crystal	space group	system	functional	remark	substitution energy [eV]
Sr2ZnN2	I4/mmm	substitutional aluminum on the zinc site (Al_Zn), sublattice concentration 1/5	revPBE+D3(BJ)	doubtful: it includes the strain energy of another functional's geometry	-0.40
LiBaP	P31m	C substituting for P (next to 3 Ba and 6 Li), 1 in 9	r²SCAN+rVV10	-	5.21
InAl2BSb4	R3m	substitutional silicon on the boron site (Si_B), sublattice concentration 1/4	DFT (LDA)	-	-1.41
InGaAlP3	P3m1	Cd substituting for Ga (site 1 of 2), 1 in 6	MACE-MPA-0+D3(BJ) (machine-learned potential)	-	0.82
A15 trichromium silicide	-	substitutional germanium on the silicon site (Ge_Si), sublattice concentration 1/8	r²SCAN+rVV10	-	0.93
anticotunnite sodium sulphide	-	substitutional calcium on the sodium site (Ca_Na) (3-fold site), sublattice concentration 1/16	DFT-PBE	doubtful: it includes the strain energy of another functional's geometry	-0.01
TaMoSe4	P-6m2	As substituting for Se (next to 3 Mo), 1 in 16	PET-OMat-S (machine-learned potential)	doubtful: it includes the strain energy of another functional's geometry	1.22
RbCdScN2	Pmm2	substitutional cesium on the rubidium site (Cs_Rb), sublattice concentration 1/6	DFT-r2SCAN	-	0.01
InTe (indium monotelluride)	-	substitutional bromine on the tellurium site (Br_Te) in a sheet, sublattice concentration 1/18	r²SCAN+rVV10	doubtful: it includes the strain energy of another functional's geometry	0.32
BeGeAs2	R3m	B substituting for Be, 1 in 7	DFT-PBE	-	1.23
In2GaP2As	P3m1	Pb substituting for In (site 4 of 4), 1 in 12	PBE+D3(BJ)	doubtful: it includes the strain energy of another functional's geometry	1.45
Si	I-43m	Ga substituting for Si (site 2 of 4), 1 in 46	DFT-PBE	-	1.16
Heusler TiRu2Al	-	substitutional platinum on the ruthenium site (Pt_Ru), sublattice concentration 1/16	rev-vdW-DF2	doubtful: it includes the strain energy of another functional's geometry	-1.47
delafossite copper indium oxide	R-3m	substitutional lead on the copper site (Pb_Cu), sublattice concentration 1/7	PET-MAD-S 1.6 (machine-learned potential)	-	0.40
SnPb2Se2Te	C2/m	substitutional aluminum on the tin site (Al_Sn), sublattice concentration 1/5	PET-MAD-S 1.6 (machine-learned potential)	-	-0.06
Sr2CuO4	I4/mmm	substitutional zinc on the copper site (Zn_Cu), sublattice concentration 1/5	DFT (LDA)	-	-0.56
Mg2ZnO3	P3m1	substitutional gallium on the zinc site (Ga_Zn) (site 1 of 2), sublattice concentration 1/6	MACE-MPA-0 (machine-learned potential)	-	-0.11
C	R-3m	Ga substituting for C, under +0.5% of biaxial strain in the (111) plane, 1 in 32	SevenNet-0 (machine-learned potential)	-	4.97
Rb2TeS	P3	Bi substituting for Te (site 3 of 3), 1 in 9	DFT (LDA)	doubtful: it includes the strain energy of another functional's geometry	1.62
WMoGeSi3	P4mm	substitutional lead on the germanium site (Pb_Ge), sublattice concentration 1/4	DFT-PBE	-	2.76
GaB$_5$P$_3$As$_3$	P3m1	Zn on the B site (site 3 of 5), 1 of 15 replaced	MACE-MPA-0 (machine-learned potential)	-	1.49
SrCd2PAs	P4mm	substitutional gold on the cadmium site (Au_Cd), sublattice concentration 1/12	DFT-PBE	doubtful: it includes the strain energy of another functional's geometry	0.82
Hf3Zr3N4O6	Cm	Si substituting for N (site 4 of 4), 1 in 8	MACE-MPA-0 (machine-learned potential)	-	5.66
ordered Sn0.25Si0.25Ge0.5	R3m	substitutional bismuth on the tin site (Bi_Sn), biaxially strained by +3% in the (0001) plane ({111} in cubic notation), substituted fraction 1/7	MACE-MPA-0 (machine-learned potential)	-	0.48
GaAlAsSb	R3m	Pb substituting for Al, 1 in 7	PET-OMAD-S (machine-learned potential)	-	1.27
Sn3N4 (tin nitride)	P31c	substitutional oxygen on the nitrogen site (O_N) (site 4 of 4), sublattice concentration 1/16	SevenNet-0+D3(BJ) (machine-learned potential)	-	-2.91
ordered GaSe0.75S0.25	P3m1	substitutional mercury on the gallium site (Hg_Ga) (site 1 of 4), sublattice concentration 1/16	PBE+D3(BJ)	doubtful	1.36
MoVS4	P-6m2	Sb substituting for S (next to 3 Mo), 1 in 16	PBE+D3(BJ)	-	2.21
zinc-blende AlAs	F-43m	Si substituting for As, 1 in 27	r²SCAN+rVV10	doubtful: it includes the strain energy of another functional's geometry	2.54
ordered Sn0.2Si0.3Ge0.5	Cm	substitutional gallium on the silicon site (Ga_Si) (site 2 of 3), sublattice concentration 1/9	MACE-MPA-0 (machine-learned potential)	-	-0.14
Pb2SnBr2I4	P3m1	substitutional chlorine on the bromine site (Cl_Br) (next to 3 Pb), sublattice concentration 1/8	PBE+D3	doubtful: it includes the strain energy of another functional's geometry	-0.16
SnF2 (stannous fluoride)	P41212	substitutional lithium on the tin site (Li_Sn), sublattice concentration 1/8	DFT (LDA)	doubtful: it includes the strain energy of another functional's geometry	-0.80